| crystal | symmetry | case | theory | remark | CBM effective mass [m_0] |
|---|---|---|---|---|---|
| Sr2ZnAsPO8 | R3m, #160 | - | r²SCAN | - | 0.43 |
| MgCdZnTe3 | P6_3mc, #186 | - | SCAN+rVV10 | - | 0.12 |
| tungsten(IV) selenide | P-6m2, #187 | biaxial ε∥ = +3%, (0001) plane | TM | - | 0.44 |
| CaBi2SiO6 | R3, #146 | - | LDA | - | 0.54 |
| La4SnPbO10 | P2/m, #10 | +3% uniaxial deformation along [010] | LDA | - | 0.34 |
| molybdenum trisulphide | Pnma, #62 | biaxial ε∥ = +1.2%, (001) plane | non-SCC DFTB+LJ (tight binding) | doubtful | 2.43 |
| B6Sb | R-3m, #166 | - | r²SCAN | - | 0.21 |
| Li3CrH6 | C2/m, #12 | - | LDA | doubtful | 1.39 |